First-principles data

DFT-r2SCAN gives the (111) surface of ScIn2Sn (P4/mmm) a work function φ of 3.99 eV.
DFT-r2SCAN predicts that tetragonal Cu2 V1 (I4/mmm) has a calculated density of 8.03 g/cc, an energy above the convex hull of competing phases of 58 meV/atom, an atomization energy per atom of 4.10 eV atom⁻¹ and a DOS at the Fermi level of 0.63 per eV per atom.